Calculated properties

Formula	Symmetry	System	Method	Remark	Result
GaInO4Zn	R3m, no. 160	Mn_{Zn} center, ordered cell, defect charge +1, 2S = 4	DFT-PBEsol	its small supercell probably lowers the symmetry	Mn–O distance (5th nearest O atom) 2.05 Å; spring constant along the line from manganese to the 5th closest oxygen atom 2.3 eV/Å²
B4 OZn	-	Mn_{Zn} center, neutral charge state, spin magnetic moment 5 μB	hybrid DFT (HSE06)	-	d(Mn–O) for the 3 closest O atoms 2.04 Å; longitudinal force constant ΦL(Mn–O) for the 3 O atoms nearest to Mn 6.2 eV/Å²; Mn–O distance (4th nearest O atom) 2.05 Å; spring constant along the line from manganese to the 4th closest oxygen atom 5.6 eV/Å²